aqueous [VO(C2H3O2)(H2O)4]⁺, octahedral, doublet, ligand bound by 1 carboxyl O; ligand, in any protonation state: acetate
functional: B3LYP-D4/C-PCM with 12 explicit outer waters
mean bond length from V to the ligand's carboxyl O: 2.002 Å
mean bond length from V to oxo: 1.592 Å
mean bond length from V to water: 2.091 Å
number of hydrogen bonds donated to the outer waters: 7
number of hydrogen bonds accepted from the outer waters: 3